First-principles data

Mo substituting for Ni at the Σ3 (111)[1-10] symmetric tilt grain boundary in NiAl with the CsCl structure, solute on the Ni site 1.2 Å away from the interface plane, boundary area of 0.57 nm² per solute atom; r²SCAN (remark: not checked against measurements); segregation energy from a substitutional site in bulk NiAl (negative if bound): 0.55 eV
Ti substituting for Al at the coincidence interface of NiAl(110) with N-terminated wurtzite AlN(000-1), 0.93 nm² of interface per solute atom, surface cell ratio 8:11, relative rotation 12.4°, residual AlN strain 3.7% / -2.7%; GGA-PBEsol (remark: not checked against measurements; an idealized interface, with no sites tried inside the AlN); segregation energy from a substitutional site in bulk NiAl (negative if bound) (most stable site): -0.74 eV
Cu substituting for Ni at the NiAl(110)/Si-terminated 3C-SiC(111) coincidence interface, solute occupying the most open Ni site, one per 1.16 nm², surface cells matched 10:14, rotated by 10.9°, SiC strained 1.4% and -0.6%; r²SCAN (remark: not checked against measurements; an idealized interface, with no sites tried inside the SiC); segregation energy from a substitutional site in bulk NiAl (negative if bound): -0.23 eV